Simulation summary

SevenNet-0 (machine-learned potential) gives W5Cr4 in I4/mmm, No. 139 a Voigt–Reuss–Hill shear modulus of 38.21 GPa, a polycrystalline Young's modulus (Hill) of 109.2 GPa, a C11 of 309.2 GPa, a C12 of 232.7 GPa, a C13 of 226.0 GPa and a C33 of 303.0 GPa.
PET-MAD-S 1.6 (machine-learned potential) gives Zn3N2 in R-3c, No. 167 a Voigt–Reuss–Hill shear modulus of 49.40 GPa, a polycrystalline Young's modulus (Hill) of 133.8 GPa, a C11 of 264.4 GPa, a C12 of 116.5 GPa, a C13 of 109.6 GPa and a C33 of 195.8 GPa.
MACE-MPA-0 (machine-learned potential) gives TaWN2 in Imm2 a Voigt–Reuss–Hill shear modulus of 146.7 GPa, a polycrystalline Young's modulus (Hill) of 391.9 GPa, a Poisson's ratio (Voigt–Reuss–Hill average) of 0.336, an aggregate compressional wave velocity VP of 6.136 km s⁻¹, a polycrystalline shear wave velocity of 3.049 km s⁻¹ and a Debye temperature from elastic wave velocities of 467.7 K.
PET-OMAD-S (machine-learned potential) predicts that HfNbCPb in P-3m1, No. 164 has a Voigt–Reuss–Hill shear modulus of 67.65 GPa, a polycrystalline Young's modulus (Hill) of 173.2 GPa, a C11 of 227.9 GPa, a C12 of 76.95 GPa, a C13 of 92.69 GPa and a C33 of 201.8 GPa.
DFT-r2SCAN gives ordered ZnSiAs1.5Sb0.5 in C2, No. 5 a Voigt–Reuss–Hill shear modulus of 44.87 GPa, a polycrystalline Young's modulus (Hill) of 111.3 GPa, a Poisson's ratio (Voigt–Reuss–Hill average) of 0.240, an aggregate compressional wave velocity VP of 5.200 km s⁻¹ and a polycrystalline shear wave velocity of 3.041 km s⁻¹.
PET-OMAD-S (machine-learned potential) gives Cd2HgSe3 in P3m1, No. 156 a Voigt–Reuss–Hill shear modulus of 14.61 GPa, a polycrystalline Young's modulus (Hill) of 40.01 GPa, a C11 of 75.62 GPa, a C12 of 41.21 GPa, a C13 of 36.42 GPa and a C33 of 79.37 GPa.
CHGNet 0.3.0 (machine-learned potential) gives NiAg3O6 in Cmmm, No. 65 (remark: doubtful: it relaxed to a cell whose proportions differ from the given one's by over 8%) a Voigt–Reuss–Hill shear modulus of 31.67 GPa, a polycrystalline Young's modulus (Hill) of 87.17 GPa, a Poisson's ratio (Voigt–Reuss–Hill average) of 0.376, an aggregate compressional wave velocity VP of 5.048 km s⁻¹, a polycrystalline shear wave velocity of 2.250 km s⁻¹ and a Debye temperature from elastic wave velocities of 324.0 K.
MACE-MPA-0 (machine-learned potential) predicts that MgNiAgIn in P-42m, No. 111 has a Voigt–Reuss–Hill shear modulus of 26.64 GPa, a polycrystalline Young's modulus (Hill) of 72.26 GPa, a C11 of 100.5 GPa, a C12 of 76.50 GPa, a C13 of 77.84 GPa and a C33 of 91.39 GPa.
SevenNet-0 (machine-learned potential) gives BaCaSbBr in R-3m, No. 166 a Voigt–Reuss–Hill shear modulus of 8.92 GPa, a polycrystalline Young's modulus (Hill) of 24.32 GPa, a C11 of 37.78 GPa, a C12 of 25.45 GPa, a C13 of 25.47 GPa and a C33 of 37.43 GPa.
MACE-MPA-0+D3(BJ) (machine-learned potential) predicts that ordered Hg0.5Zn0.5Se0.5Te0.5 in C2, No. 5 (ordered P1 structure with 50% unlike-atom pairs) has a Voigt–Reuss–Hill shear modulus of 15.32 GPa, a polycrystalline Young's modulus (Hill) of 41.52 GPa, a largest normal-mode wavenumber at the simulation cell's Brillouin-zone center of 198.4 1/cm, a ΔE relative to the Cc configuration of 13.66 meV atom⁻¹, a Poisson's ratio (Voigt–Reuss–Hill average) of 0.355 and an aggregate compressional wave velocity VP of 3.159 km s⁻¹.
SevenNet-l3i5 (machine-learned potential) predicts that ordered NaBr0.5I0.5 in P4/mmm, No. 123 has a Voigt–Reuss–Hill shear modulus of 8.44 GPa, a polycrystalline Young's modulus (Hill) of 21.65 GPa, an energy relative to the Imma phase of 6.41 meV atom⁻¹, a Poisson's ratio (Voigt–Reuss–Hill average) of 0.282, an aggregate compressional wave velocity VP of 2.883 km s⁻¹ and a polycrystalline shear wave velocity of 1.590 km s⁻¹.
MACE-MPA-0 (machine-learned potential) gives Au7Pd2In2 in Immm, No. 71 a Voigt–Reuss–Hill shear modulus of 24.08 GPa, a polycrystalline Young's modulus (Hill) of 67.27 GPa, a Poisson's ratio (Voigt–Reuss–Hill average) of 0.397, an aggregate compressional wave velocity VP of 3.120 km s⁻¹, a polycrystalline shear wave velocity of 1.289 km s⁻¹ and a Debye temperature from elastic wave velocities of 162.8 K.
PET-MAD-S 1.6 (machine-learned potential) gives Ag3ScGa2Se6 in I-4, No. 82 a Voigt–Reuss–Hill shear modulus of 12.65 GPa, a polycrystalline Young's modulus (Hill) of 35.11 GPa, a C11 of 64.31 GPa, a C12 of 47.51 GPa, a C13 of 46.23 GPa and a C33 of 61.15 GPa.
PET-OMat-S (machine-learned potential) predicts that InAl3N3P in Cm has a Voigt–Reuss–Hill shear modulus of 48.30 GPa, a polycrystalline Young's modulus (Hill) of 124.8 GPa, a Poisson's ratio (Voigt–Reuss–Hill average) of 0.291, an aggregate compressional wave velocity VP of 6.712 km s⁻¹, a polycrystalline shear wave velocity of 3.641 km s⁻¹ and a Debye temperature from elastic wave velocities of 487.1 K.
PET-OMat-S (machine-learned potential) predicts that SrFeCr2O8 in P-3m1, No. 164 has a Voigt–Reuss–Hill shear modulus of 24.33 GPa, a polycrystalline Young's modulus (Hill) of 64.17 GPa, a C11 of 105.7 GPa, a C12 of 50.85 GPa, a C13 of 37.38 GPa and a C33 of 78.35 GPa.
PET-OMat-S (machine-learned potential) gives CuMn2GeO6 in R3 a Voigt–Reuss–Hill shear modulus of 34.35 GPa, a polycrystalline Young's modulus (Hill) of 95.73 GPa, a C11 of 258.4 GPa, a C12 of 138.9 GPa, a C13 of 89.32 GPa and a C33 of 216.0 GPa.
DFT-PBEsol predicts that LaHfNbO6 in P312 has a Voigt–Reuss–Hill shear modulus of 55.56 GPa, a polycrystalline Young's modulus (Hill) of 147.4 GPa, a C11 of 275.2 GPa, a C12 of 142.3 GPa and a C13 of 95.71 GPa.
DFT-PBEsol predicts that NbVO5 in P4/nmm, No. 129 has a Voigt–Reuss–Hill shear modulus of 47.38 GPa, a polycrystalline Young's modulus (Hill) of 122.1 GPa, a C11 of 228.6 GPa, a C12 of 64.83 GPa and a C13 of 54.45 GPa.
PET-OMat-S (machine-learned potential) gives PuTl3 in Pm-3m, No. 221 a Voigt–Reuss–Hill shear modulus of 19.91 GPa, a polycrystalline Young's modulus (Hill) of 51.23 GPa, a largest normal-mode wavenumber at the simulation cell's Brillouin-zone center of 94.09 1/cm, a Poisson's ratio (Voigt–Reuss–Hill average) of 0.287, an aggregate compressional wave velocity VP of 2.279 km s⁻¹ and a polycrystalline shear wave velocity of 1.246 km s⁻¹.
DFT-r2SCAN gives Hf2N2Se in P63/mmc a Voigt–Reuss–Hill shear modulus of 79.54 GPa, a polycrystalline Young's modulus (Hill) of 207.0 GPa, a C11 of 290.1 GPa, a C12 of 154.0 GPa and a C13 of 99.14 GPa.
MACE-MPA-0 (machine-learned potential) gives In2BiTe in R-3m a Voigt–Reuss–Hill shear modulus of 13.34 GPa, a polycrystalline Young's modulus (Hill) of 35.95 GPa, a C11 of 54.36 GPa, a C12 of 28.89 GPa, a C13 of 33.59 GPa and a C33 of 52.16 GPa.
DFT-PBEsol predicts that HfMnIrSn in F-43m has a Voigt–Reuss–Hill shear modulus of 103.6 GPa, a polycrystalline Young's modulus (Hill) of 267.5 GPa, a C11 of 342.2 GPa, a C12 of 148.8 GPa and a C44 of 108.5 GPa.
PET-OMat-S (machine-learned potential) predicts that Ag4CuAuBi2Te8 in I-4m2, No. 119 has a Voigt–Reuss–Hill shear modulus of 8.86 GPa, a polycrystalline Young's modulus (Hill) of 24.60 GPa, a C11 of 40.63 GPa, a C12 of 37.15 GPa, a C13 of 29.03 GPa and a C33 of 62.99 GPa.
DFT-r2SCAN predicts that Cs2PbCl5Br in I4mm, No. 107 has a Voigt–Reuss–Hill shear modulus of 6.36 GPa, a polycrystalline Young's modulus (Hill) of 16.18 GPa, a C11 of 20.85 GPa, a C12 of 5.45 GPa and a C13 of 9.00 GPa.
MACE-MPA-0 (machine-learned potential) gives ordered Cd0.25Hg0.75S0.25Te0.75 in Amm2, No. 38 a Voigt–Reuss–Hill shear modulus of 13.74 GPa, a polycrystalline Young's modulus (Hill) of 36.55 GPa, a Poisson's ratio (Voigt–Reuss–Hill average) of 0.331, an aggregate compressional wave velocity VP of 2.815 km s⁻¹, a polycrystalline shear wave velocity of 1.417 km s⁻¹ and a Debye temperature from elastic wave velocities of 145.7 K.
MACE-MPA-0 (machine-learned potential) gives Fe2CoNi in P4/mmm a Voigt–Reuss–Hill shear modulus of 59.95 GPa, a polycrystalline Young's modulus (Hill) of 162.0 GPa, a C11 of 208.2 GPa, a C12 of 182.8 GPa, a C13 of 162.4 GPa and a C33 of 205.2 GPa.
PET-OMat-S (machine-learned potential) gives tetragonal BaO2 in I4/mmm a Voigt–Reuss–Hill shear modulus of 33.76 GPa, a polycrystalline Young's modulus (Hill) of 86.51 GPa, a C11 of 123.5 GPa, a C12 of 56.09 GPa, a C13 of 31.88 GPa and a C33 of 111.6 GPa.
PET-OMat-S (machine-learned potential) gives MnPt7Si2 in I4/mmm, No. 139 a Voigt–Reuss–Hill shear modulus of 74.12 GPa, a polycrystalline Young's modulus (Hill) of 197.8 GPa, a C11 of 278.9 GPa, a C12 of 167.9 GPa, a C13 of 151.8 GPa and a C33 of 285.8 GPa.
SevenNet-l3i5 (machine-learned potential) gives Ca2TiSe4 in Cmmm, No. 65 a Voigt–Reuss–Hill shear modulus of 20.07 GPa, a polycrystalline Young's modulus (Hill) of 51.10 GPa, a Poisson's ratio (Voigt–Reuss–Hill average) of 0.273, an aggregate compressional wave velocity VP of 4.127 km s⁻¹, a polycrystalline shear wave velocity of 2.306 km s⁻¹ and a Debye temperature from elastic wave velocities of 252.0 K.
DFT-PBEsol gives ordered TiPdGe0.5Si0.5 in Pmc21, No. 26 a Voigt–Reuss–Hill shear modulus of 86.16 GPa, a polycrystalline Young's modulus (Hill) of 222.1 GPa, a Poisson's ratio (Voigt–Reuss–Hill average) of 0.289, an aggregate compressional wave velocity VP of 6.156 km s⁻¹, a polycrystalline shear wave velocity of 3.356 km s⁻¹ and a Debye temperature from elastic wave velocities of 453.8 K.
PET-MAD-S 1.6+D3(BJ) (machine-learned potential) gives ordered SrTe0.25Se0.75 in Imma, No. 74 a Voigt–Reuss–Hill shear modulus of 28.64 GPa, a polycrystalline Young's modulus (Hill) of 70.34 GPa, a largest normal-mode wavenumber at the simulation cell's Brillouin-zone center of 170.5 1/cm, a ΔE relative to the P4/mmm configuration of -1.878 meV atom⁻¹, a Poisson's ratio (Voigt–Reuss–Hill average) of 0.228 and an aggregate compressional wave velocity VP of 4.178 km s⁻¹.
PET-OMat-S (machine-learned potential) predicts that Mg4Pt2PdZn in R-3m has a Voigt–Reuss–Hill shear modulus of 29.05 GPa, a polycrystalline Young's modulus (Hill) of 78.94 GPa, a C11 of 159.2 GPa, a C12 of 71.49 GPa, a C13 of 49.36 GPa and a C33 of 180.5 GPa.